CH3C(C)C(CH3)CO/Ru(10-15) adsorption system / rev-vdW-DF2 / net charge of the adsorbed species by Bader analysis -1.18 e / work function change upon adsorption at one adsorbate per 1.35 nm² -0.45 eV / top harmonic vibrational frequency of the adsorbed species 3032 cm⁻¹
SiCl4(ads) on clean Mo(110), adsorbed without dissociation, 0.89/nm² / r2SCAN+rVV10 (remark: at best metastable, as a reacted form is lower in r2SCAN+rVV10) / net charge of the adsorbed species by Bader partitioning -0.17 e / change in work function on adsorption (ΔΦ) -0.89 eV